Within r²SCAN, Ba2CuTeO6 (I4/mmm) is found to have a formation energy of -2.0 eV per atom.